Calculated properties

* CrSBr [Pmmn]: rev-vdW-DF2 (remark: doubtful: the gap is so narrow that the bands may be inverted) average electron effective mass 0.40 m₀
* β-trisilicon tetranitride, at p = 3 GPa: optB88-vdW average electron effective mass 0.50 m₀ [experiment: Si3N4 (amorphous): electron mass = 0.5 m_e (film, approximate value)]